1. orthorhombic Pb₂Sn₄TeSSe₄ (Cmmm, No. 65): hybrid DFT (HSE06) (remark: doubtful: it includes the strain energy of another functional's geometry) energy of mixing from PbSn2SSe2 and PbSn2TeSe2 in the I4/mmm structure 11.90 meV/atom